Computed values

gaseous In(OMe)3, name: trimethoxoindium | ωB97M-V//ωB97X-D3(BJ) | O 2p share of the orbital emptied by vertical ionization: 79 % | H 1s share of the orbital emptied by vertical ionization: 13 % | C 2p share of the orbital emptied by vertical ionization: 5 % | root-mean-square radius of the orbital emptied by vertical ionization: 1.6 Å
transfer of the cyclic ligand from Ru(cyclo[CCHCHCHCH])* to the Al-terminated RuAl(100) surface, leaving a bare Ru adatom | harmonic transition-state theory on RPBE//rev-vdW-DF2 (remark: DFT didn't follow the whole path) | log10 of the forward rate constant in s⁻¹ (200 °C): 0.4 | log10 of the forward rate constant in s⁻¹ (300 °C): 2.7 | log10 of the forward rate constant in s⁻¹ (400 °C): 4.3 | log10 of the backward rate constant in s⁻¹ (300 °C, per site at unit coverages): 8.3
WTe₂ (space group Pmn2₁, orthorhombic), r2SCAN structure, axes a < b < c | HSE06 + Boltzmann transport with a constant mean free path (remark: the same calculation in r2SCAN missed its lab check; without dispersion, so weakly bound layers or chains may lie too far apart; its Fermi surface is small, so slight doping could change this greatly; this method found a gap on its coarse mesh, which may be false; so anisotropic that a polycrystal's value can lie far from the mean) | apparent carrier density from the size of the mean Hall coefficient at 295 K: 0.229 ×10²² cm⁻³ | Hall mobility at 295 K per nm of mean free path: 0.809 cm²/(V s)
V_O near the a-Al₂O₃/a-SiO₂ interface, 6.1 Å into the amorphous SiO2 from interface 1, total charge 0, reaction: among the atoms of Si-Si + H2, a step that breaks H-H and forms Si-H and Si-H | HISS (remark: one path at one site in one model; a more direct path may be much lower; may include a change elsewhere in the stack; not checked against measurements) | energy of the transition state relative to the neutral site alone and H2 in the gas: 1.03 eV
gas-phase reaction Si(OEt)4 + NH3 → Si(NH2)(OEt)3 + EtOH | PBE0-D3(BJ) | magnitude of the transition state's imaginary frequency: 1100 cm-1 | N-H distance in the transition state (breaking bond): 1.260 Å | Si-O distance in the transition state (breaking bond): 1.972 Å | O-H distance in the transition state (forming bond): 1.212 Å | Si-N distance in the transition state (forming bond): 1.866 Å
first intermediate in the aqueous cleavage of the W-O bond of WO2(OH)-OWO2OH (a cluster model of WO3) by two HF, 3 further explicit waters, etchant at 1 mol/L, its parts already together, a path on which the metal first binds the new group; at this point: with the bond whole and a new group other than water on the metal | B3LYP-D4/C-PCM | W-O distance (bond to the leaving group): 1.955 Å | W-F distance (new bond): 1.922 Å | angle between the new bond and the bond to the leaving group: 153 degrees
methylated amorphous SiO2 (a model of SiOCH), with 2.8 Si-CH3 and 1.4 OH per nm², PH3 adsorbed, 1.45 nm² cell | optB88-vdW//r2SCAN+rVV10 (remark: not checked against measurements; one patch of a glass that a learned potential made; the slab may have a lower form) | molecular adsorption energy (negative if bound): -0.50 eV
wz-AlN with La on 16.7% of all cation sites, ordered into alternate cation layers along c, stress-free, Al40La8N48 cell | r2SCAN (remark: the same calculation in r2SCAN+rVV10 missed its lab check) | optical permittivity perpendicular to c: 5.23 | optical permittivity along c: 5.09